the aqueous cleavage of the Si-O bond of SiF3-OSi(NH2)3 (a cluster model of silicon oxynitride) by HF2⁻, 3 further explicit waters, etchant at 1 mol/L, associative path by B3LYP-D4/C-PCM (remark: this method missed its lab check) => Gibbs energy rise at 25 °C (between the two points that set ωB97M-V's barrier) 67.3 kJ/mol
adlayer of cymene on Ru(10-11), 1.59 nm² cell, cymene: p-cymene by optB88-vdW//rev-vdW-DF2 (remark: not checked against measurements; at best metastable in rev-vdW-DF2; a forced packing, past saturation) => mean adsorption energy per adsorbate (negative if bound) (3.2 per nm²) -0.17 eV, mean adsorption energy per adsorbate (negative if bound) (3.8 per nm²) 1.07 eV
gas-phase reaction MoOCl4 + H2 → Mo(O)HCl3 + HCl by transition-state theory on PBE0-D3(BJ) (remark: not checked against measurements) => log10 of the rate per molecule in s⁻¹ under 100 Pa of the co-reactant (200 °C) -9.4, log10 of the rate per molecule in s⁻¹ under 100 Pa of the co-reactant (300 °C) -7.0, log10 of the rate per molecule in s⁻¹ under 100 Pa of the co-reactant (400 °C) -5.4
gas-phase reaction GaEt3 + H2O → GaEt2(OH) + C2H6 by PBE0-D3(BJ) (remark: not checked against measurements) => reaction enthalpy at 298 K -85.8 kJ/mol, reaction entropy at 298 K and 1 bar 5 J/(mol K)
Be in place of Al at the 180° domain wall on (10-10) in wurtzite AlN, the zigzag inversion boundary IDB*, charge -1, one defect per 185 Å² of wall, wall moving held flat by r2SCAN+rVV10 (remark: not checked against measurements) => barrier for the same area of wall without the defect 6.034 eV
polar orthorhombic (space group No. 29) ZrO₂ co-substituted with Y (6.25% of cation sites) and Ga (6.25% of cation sites) plus compensating O-site vacancies (3.12% of O sites), stress-free, Zr₂₈Y₂Ga₂O₆₂ SQS supercell, one configuration by r2SCAN+rVV10 (remark: not checked against measurements) => Hill bulk modulus 202 GPa, Hill shear modulus 84 GPa
wurtzite GaN [P63mc], F on N's site next to O on N's site, charge +1, atom: Ga with 2 N at 2.00 Å, 1 O at 2.11 Å, 1 F at 2.43 Å and 1 Ga at 2.70 Å, 2.1 Å from the defect by r2SCAN ΔSCF (remark: such values missed their lab check, which had only other elements) => core-level Ga 2p binding-energy shift (relative to the perfect crystal) 0.37 eV, initial-state part of the Ga 2p shift (relative to the perfect crystal) 0.64 eV, final-state (screening) part of the Ga 2p shift (relative to the perfect crystal) -0.27 eV
gas-phase reaction Al(CH3CH(CH2)CH3)2I → Al(CH3CH(CH2)CH3)2 + I by PBE0-D3(BJ) (remark: not checked against measurements) => reaction enthalpy at 298 K 360.1 kJ/mol, reaction entropy at 298 K and 1 bar 132 J/(mol K)